r²SCAN run on an O vacancy with added H near the interface of HfO2 on GaN(0001), 0.8 Å into the amorphous HfO2 from interface 1, the Ga face, (0001), of GaN against HfO2 (remark: one site in one model; includes a wider rearrangement of the stack; a lower structure may be missing; the passivant doesn't stay bonded at the defect; not checked against measurements) finished: hydrogen binding energy relative to the interstitial 4.6 Å inside amorphous HfO2, with the Fermi level at the GaN valence band maximum (positive if bound) = -0.52 eV